Computed values

Formula & System & Theory & Remark & Result \\
\hline
H-terminated Ge(110) (one H per surface Ge atom) & etch step (*Ge)(*GeH)2Ge• + CCl4(g) → (*Ge)(*GeH)2GeCl + CCl3(g) (the dangling bond taking Cl from CCl4), 1.36 nm² cell & HSE06-D3(BJ)//r²SCAN+rVV10 with a ωB97M-V cluster correction & r2SCAN+rVV10 missed its lab check on barriers; semilocal DFT tends to lower or remove radicals' barriers & ΔE‡ relative to the adsorbed reactants 0.12 eV; TS energy relative to isolated reactants -0.20 eV; E$_{a}$,rev (from adsorbed products) 0.97 eV; ΔE$_{overall}$ (maximum of later-state minus earlier-state energy, incl. desorption) 0.29 eV \\
otherwise hydrogen-covered diamond (110) surface & reaction BH2* → BH* + H* (decomposition of an adsorbed fragment; the group's H moves to a surface C atom that is bonded to its site) at two bonded surface atoms (C-BH2 and bare C), 1.07 nm² cell & RPBE//r²SCAN+rVV10 & r2SCAN+rVV10 missed its lab check on barriers; other bonds change too; the surface rearranged as it relaxed & activation energy 1.19 eV; reverse activation energy 0.93 eV \\
hydrogenated amorphous silicon, with 10% H (modelled as H12Si108) & reaction Si-Si + CH3OH → Si-OCH3 + H-Si of one molecule with one Si-Si bond, at one 2.45 Å bond picked for a low transition state, with the attacked Si bonded to 1 H and 3 Si, and the leaving Si to 4 Si at angles of 109°, 119° and 122° to the bond & r²SCAN on r²SCAN+rVV10 geometries & barely checked against measurements; a learned potential made the glass; probably about 0.2 eV too low, to judge by coupled cluster on molecules & ΔE‡ relative to the molecule's lowest minimum beside the bond 1.18 eV \\
(100) surface of Si$_{0.5}$Ge$_{0.5}$ whose dimers each carry OH on silicon and H on germanium, on alternate sides of the row & etch step (*GeH)(*Si)2Si(OH) + HF(g) + HF(g) → (*GeH)(*Si)2SiF + HF(g) + H2O(g) (HF replacing OH, with a second HF as the proton's relay), at the Si that starts bonded to O at 1.66, Si at 2.35, Si at 2.36 and Ge at 2.47 Å, whose 1.66 Å bond breaks, 1.22 nm² cell & r²SCAN+rVV10 & this method missed its lab check on barriers; one random arrangement of the alloy & ΔE‡ relative to the adsorbed reactants 0.91 eV; TS energy relative to isolated reactants -0.55 eV; E$_{a}$,rev (from adsorbed products) 0.71 eV; ΔE$_{overall}$ (maximum of later-state minus earlier-state energy, incl. desorption) 1.06 eV \\
otherwise clean 2×1-reconstructed Si(001) under an in-plane strain of +1.5% & reaction SiH2Cl* → SiHCl* + H* (decomposition of an adsorbed fragment; the group's H moves to a surface Si atom that is two bonds from its site) at the two atoms of one dimer (Si-SiH2Cl and Si-Cl), 2.44 nm² cell & RPBE//r²SCAN+rVV10 & r2SCAN+rVV10 missed its lab check on barriers; a bare dimer is flat rather than buckled in some state; a spin crossing wasn't calculated; on this stretched face a flat dimer may be lower; the reference surface relaxed to a lower form & activation barrier 1.15 eV \\
clean zb ZnS(110) slab & etch step CH2F2(g) → CH2F (on 1 S) + F (on 1 Zn) (CH2F2 breaking its C-F bond), 1.22 nm² cell & r²SCAN+rVV10 & not checked against measurements & intrinsic barrier from the adsorbed state 1.29 eV; transition state energy with respect to the separated reactants 0.87 eV; reverse activation energy 0.82 eV; highest overall barrier between any state and a later state on the energy profile 1.29 eV \\
bare InAs(110) surface & etch step (*AsH)(*Cl)InCl2 → the surface without it + InCl3(g) (InCl3 leaving; once the site has reacted with 3 HCl), 1.57 nm² cell & ωB97M-V//r²SCAN+rVV10 & not checked against measurements; it's only for a move to another site; the saddle may be that of another motion & activation barrier 0.77 eV; reverse activation barrier relative to the adsorbed products 0.77 eV; max_(i<j) (E$_{j}$ − E$_{i}$) along the reaction path, including desorption 1.88 eV \\
hydroxylated α-cristobalite SiO$_{2}$(101) with 4.9 single silanols per nm² & reaction O-H* + Fe(acac)3 → O-Fe(acac)2* + Hacac (first ligand exchange), 1.63 nm² cell & ωB97M-V//r²SCAN+rVV10 & r2SCAN+rVV10 missed its lab check on barriers; a higher saddle may lie on the way; no saddle was found & forward reaction barrier from the adsorbed state 0.92 eV; ΔE‡_overall, largest rise from any state to a subsequent one, desorption step included 0.92 eV \\
otherwise uncovered (110) surface of GaSb & reaction PHC(CH3)3* → PH* + H* + CH2C(CH3)2(g) (β-hydride elimination; the group's β H atom goes to a surface Sb atom that is three or more bonds from its site) at two bonded surface atoms (Ga-PHC(CH3)3 and Sb-H), 1.58 nm² cell & RPBE//r²SCAN+rVV10 & not checked against measurements; a lower path may exist & forward barrier, highest climb from a minimum to a saddle point 2.68 eV; E$_{a}$,rev (from adsorbed products) 0.24 eV; ΔE‡_overall, largest rise from any state to a subsequent one, desorption step included 2.68 eV \\
α-Al$_{2}$O$_{3}$ (1$\bar{1}$02) surface without adsorbates & etch step (*Cl)2(*O)2AlCl → the surface without it + AlCl3(g) (AlCl3 leaving; once the site has reacted with 3 HCl), 1.22 nm² cell & RPBE//r²SCAN+rVV10 & not checked against measurements; a lower path may exist; the products lie above the transition state; the saddle covers only part of the step & energy barrier 0.03 eV \\
(0001) LaF$_{3}$ surface & ligand transfer F* + NbCl5 → Cl* + NbFCl4, which hands Cl to a top La atom (originally bonded to 9 F), 1.33 nm² cell & r²SCAN+rVV10 & this method missed its lab check on barriers; a higher saddle may lie on the way; a lower path may exist & intrinsic barrier from the adsorbed state 0.87 eV; transition state energy with respect to the separated reactants -0.90 eV; reverse activation barrier relative to the adsorbed products 0.19 eV \\
(01$\bar{1}$2) surface of α-AlF$_{3}$ at its hexacoordinate site & ligand transfer F* + Al(C2H5)3 → C2H5* + AlF(C2H5)2, which hands C2H5 to a top Al atom (originally bonded to 6 F), 1.92 nm² cell & r²SCAN+rVV10 & this method missed its lab check on barriers; a higher saddle may lie on the way; a lower path may exist & intrinsic barrier from the adsorbed state 1.32 eV; transition state energy with respect to the separated reactants -0.72 eV; reverse activation barrier relative to the adsorbed products 0.80 eV \\
β-Si$_{3}$N$_{4}$(0001) with a mixed termination of 6.0 NH and 6.0 Cl per nm² & etch step (*N)2(*NH)SiCl + HF(g) + H2O(g) → (*N)2SiClF + *NH2 + H2O(g) (HF breaking the Si-N back bond (to *NH), with H2O as the proton's relay), 1.50 nm² cell & HSE06-D3(BJ)//r²SCAN+rVV10 with a ωB97M-V cluster correction & r2SCAN+rVV10 missed its lab check on barriers; a lower path may exist; the path runs on past a lower adduct & ΔE‡ relative to the adsorbed reactants 2.36 eV; TS energy relative to isolated reactants 1.71 eV; ΔE‡_rev (from an intermediate) 1.33 eV \\
2×1 reconstruction of the clean Si(001) surface & reaction Bi (second layer) + Si (top layer) → Bi (top layer) + Si (second layer) (direct exchange between the top two layers; the two bonded atoms swap places directly, with no adatom or vacancy to help), 2.36 nm² cell & rev-vdW-DF2//r²SCAN+rVV10 & not checked against measurements & activation energy from an intermediate 0.57 eV; E$_{rev}$‡, largest minimum-to-saddle rise 1.75 eV \\
fluorinated TiO$_{2}$(101) (anatase) bearing 5.2 terminal F/nm² and 5.2 bridging F/nm² & etch step *TiF2 + HCl(g) → *TiF2-Cl + H (on 1 O) (HCl splitting its H-Cl bond), 1.16 nm² cell & HSE06-D3(BJ)//r²SCAN+rVV10 & not checked against measurements & ΔE‡ relative to the adsorbed reactants 1.55 eV; TS energy relative to isolated reactants 1.34 eV; reverse activation energy 0.11 eV; overall barrier height (largest energy of any state relative to any preceding state) 1.55 eV \\
hydroxylated In$_{2}$O$_{3}$ (bixbyite) (111), 3.4 bridging OH/nm^2 & reaction O-SnCl3* + H2O → O-SnCl2(OH)* + HCl (co-reactant's ligand exchange; following O-H* + SnCl4 → O-SnCl3* + HCl; the grafted Sn is bonded to one O and one OH of the surface), 1.78 nm² cell & rev-vdW-DF2//r²SCAN+rVV10 & r2SCAN+rVV10 missed its lab check on barriers; no saddle was found; the barrier may be largely the molecule's release from another site & forward reaction barrier from the adsorbed state 1.46 eV \\
(OH + H)/AlN(10$\bar{1}$0) (1 OH per top Al site, 1 H per top N site) & etch step *Al + *OH + HI(g) → *Al-I + H2O(g) (HI turning OH into H2O), 0.93 nm² cell & r²SCAN+rVV10 & not checked against measurements; a higher saddle may lie on the way; no saddle was found; the surface is metastable, as it has a lower form & activation energy barrier with the start of the path taken as zero 0.89 eV \\
bare TiN(100) surface & reaction SiH3* → SiH2* + H* (further dissociation; following SiH3(NiPr2) → SiH3* + NiPr2*; the grafted Si is bonded to no atom of the surface), 1.16 nm² cell & RPBE//r²SCAN+rVV10 & not checked against measurements & activation barrier 1.24 eV; reverse activation energy 0.52 eV \\
(110) face of AlAs, otherwise bare & reaction CH3* + H* → CH4(g) (recombinative desorption) at two top atoms that face each other across a trough (Al-CH3 and As-H), 1.36 nm² cell & RPBE//r²SCAN+rVV10 & r2SCAN+rVV10 missed its lab check on barriers & activation energy 1.12 eV; activation barrier for the reverse reaction, starting from the adsorbed products 1.83 eV \\
β-ZrF$_{4}$ (100) facet & ligand transfer F* + SOCl2 → Cl* + SOFCl, which hands Cl to a top Zr atom (originally bonded to 6 F), 1.54 nm² cell & r²SCAN+rVV10 & this method missed its lab check on barriers; a higher saddle may lie on the way; a lower path may exist & intrinsic barrier from the adsorbed state 1.21 eV; transition state energy with respect to the separated reactants 0.12 eV; reverse activation barrier relative to the adsorbed products 0.37 eV; max_(i<j) (E$_{j}$ − E$_{i}$) along the reaction path, including desorption 1.29 eV \\
(100) LiF surface & ligand transfer F* + Al(CH3)2(OCH3) → OCH3* + AlF(CH3)2, which hands OCH3 to a top Li atom (originally bonded to 5 F), 1.18 nm² cell & RPBE//r²SCAN+rVV10 & r2SCAN+rVV10 missed its lab check on barriers; a lower path may exist & intrinsic barrier from the adsorbed state 1.45 eV; transition state energy with respect to the separated reactants 1.03 eV; reverse activation barrier relative to the adsorbed products 0.81 eV; max_(i<j) (E$_{j}$ − E$_{i}$) along the reaction path, including desorption 1.45 eV \\
otherwise H-covered Ge(001)-2×1 & reaction CH3* + H* → CH4(g) (recombinative desorption) at facing atoms of two dimer rows (Ge-CH3 and Sn-H), 2.56 nm² cell & rev-vdW-DF2//r²SCAN+rVV10 & r2SCAN+rVV10 missed its lab check on barriers & activation barrier 1.76 eV; E$_{a}$,rev (from adsorbed products) 1.06 eV \\
bare Ir(111) surface & reaction CCTBA → CO* + C11H10Co2O5* (dissociative adsorption), 1.02 nm² cell & r²SCAN+rVV10 & this method missed its lab check on barriers; the saddle may be that of another motion & forward reaction barrier from the adsorbed state 0.22 eV; E$_{TS}$ relative to separated reactants -0.68 eV; reverse activation energy 2.87 eV; energetic span δE, max(E$_{j}$ − E$_{i}$) with state j after state i 0.22 eV \\
hydroxylated rutile SnO2(110), with 4.7 terminal OH and 4.7 bridging OH per nm² & reaction O-Sn(OMe)3* + H2O → O-Sn(OH)(OMe)2* + MeOH (co-reactant's ligand exchange; following O-H* + Sn(OMe)4 → O-Sn(OMe)3* + MeOH; the grafted Sn is bonded to one O and one OH of the surface), 1.29 nm² cell & RPBE//r²SCAN+rVV10 & r2SCAN+rVV10 missed its lab check on barriers; a barrierless path may exist; a lower path may exist; sensitive to the slab's thickness; the starting surface has a lower form & barrier height ΔE‡ referenced to the adsorbed reactant state 0.51 eV; TS energy relative to isolated reactants 0.22 eV; activation barrier for the reverse reaction, starting from the adsorbed products 0.24 eV; effective activation barrier E$_{eff}$ (maximum height of any state above any preceding state, desorption included) 0.51 eV \\